Simulation summary

Calculations on AuBr4IK2 [C2/m, #12] with HSE06 yield an energy of mixing from K2AuI5 and K2AuBr5 in the C2/m structure of 10.72 meV/atom.